[vdW-DF2] Cu2ScSi (Cmcm, no. 63), Sn-for-Si substitution, 1 in 8: average DOS within approximately ±0.4 eV of the Fermi level = 0.461 states/eV per atom
[HSE12s] PdRhO2 (R-3m, no. 166), neutral vacancy on the Rh sublattice, 28-atom cell (remark: doubtful: a missing or small moment may come from starting with too little spin, or none): average DOS within approximately ±0.4 eV of the Fermi level = 0.333 states/eV per atom
[SOGGA11] Ni4Pt (I4/m, no. 87), neutral vacancy on the Pt sublattice, 30-atom cell: average DOS within approximately ±0.4 eV of the Fermi level = 1.633 states/eV per atom, spin polarisation near the Fermi level = -51.98 %, net spin magnetic moment per cell = 16.83 μB, maximum atom-resolved spin moment = 0.708 μB
[rVV10] Mo3TiS2Se6 (Cm, no. 8), Cl-for-S substitution (next to 1 Mo and 2 Ti), 1 in 4: average DOS within approximately ±0.4 eV of the Fermi level = 0.319 states/eV per atom
[r²SCAN] Ga4InCu3Ca2 (P-4m2, no. 115), Pb-for-In substitution, 1 in 4: average DOS within approximately ±0.4 eV of the Fermi level = 0.355 states/eV per atom
[GGA-PBEsol] Pt5ZrSb (P4/mmm, no. 123), Hf-for-Zr substitution, 1 in 4: average DOS within approximately ±0.4 eV of the Fermi level = 0.440 states/eV per atom
[r²SCAN+SOC] Ca3Ga3Si (P-1), neutral Ga vacancy (next to 2 Ga), 28-atom cell: average DOS within approximately ±0.4 eV of the Fermi level = 0.479 states/eV per atom
[optB88-vdW] SnGe7 (Imm2): average DOS within approximately ±0.4 eV of the Fermi level = 0.088 states/eV per atom
[LDA (VWN)] Ni2IrRu4 (P3m1, no. 156), Mn-for-Ni substitution (site 4 of 4), 25% Mn: average DOS within approximately ±0.4 eV of the Fermi level = 1.018 states/eV per atom
[DFT-LDA] Ag3AuSc2 (P4mm, no. 99): average DOS within approximately ±0.4 eV of the Fermi level = 0.415 states/eV per atom
[r²SCAN+rVV10+SOC] Al3Ni9C (P4/mmm, no. 123), Pb-for-Al substitution (site 1 of 2), 8.33% Pb (remark: doubtful: the average over energy may be far from the value at the Fermi level itself, and can even change the other way): average DOS within approximately ±0.4 eV of the Fermi level = 0.581 states/eV per atom
[r²SCAN+rVV10+SOC] BiCu4Ag (F-43m, no. 216), Pt-for-Ag substitution, 1 in 4 (remark: doubtful): average DOS within approximately ±0.4 eV of the Fermi level = 0.269 states/eV per atom
[r²SCAN+SOC] Pd2V5Ti (P-4m2, no. 115), Mo-for-Ti substitution, 1 in 4: average DOS within approximately ±0.4 eV of the Fermi level = 1.188 states/eV per atom
[optB88-vdW] BaPd2Cu3 (P6/mmm), Au substituting for Pd, 1 in 12: average DOS within approximately ±0.4 eV of the Fermi level = 0.305 states/eV per atom
[HSE06+D3(BJ)] Ta2PtS6 (C2/m, no. 12): average DOS within approximately ±0.4 eV of the Fermi level = 0.055 states/eV per atom
[N12] Pd4W (R-3m, no. 166), neutral interstitial C, 35-atom cell: average DOS within approximately ±0.4 eV of the Fermi level = 0.999 states/eV per atom
[HSE] Ti8CO4 (P-4m2, no. 115), neutral vacancy on the Ti sublattice (next to 4 O), 26-atom cell: average DOS within approximately ±0.4 eV of the Fermi level = 0.458 states/eV per atom
[GGA-PBEsol] ordered In0.5Ga0.5S (I4/mcm, no. 140): average DOS within approximately ±0.4 eV of the Fermi level = 0.099 states/eV per atom
[r²SCAN+rVV10] C11b AlCr2 (I4/mmm, no. 139), vanadium-for-Al substitution, 1 in 9: average DOS within approximately ±0.4 eV of the Fermi level = 0.702 states/eV per atom
[r²SCAN] AgNi3La2Si4 (P-4m2, no. 115), neutral Ag self-interstitial, 30-atom cell: average DOS within approximately ±0.4 eV of the Fermi level = 0.420 states/eV per atom
[HSE] Nb3WS8 (Cm), neutral S vacancy (site 7 of 8), 36-atom cell: average DOS within approximately ±0.4 eV of the Fermi level = 0.408 states/eV per atom
[r²SCAN+SOC] SrMg5 (P4/mmm), neutral Mg vacancy (site 2 of 3), 54-atom cell: average DOS within approximately ±0.4 eV of the Fermi level = 0.471 states/eV per atom
[BEEF-vdW] Ru2B3 (P63/mmc), Zr substituting for Ru, 1 in 16: average DOS within approximately ±0.4 eV of the Fermi level = 0.249 states/eV per atom
[r²SCAN] SrCu7O12 (Im-3), F substituting for O, 1 in 24: average DOS within approximately ±0.4 eV of the Fermi level = 0.396 states/eV per atom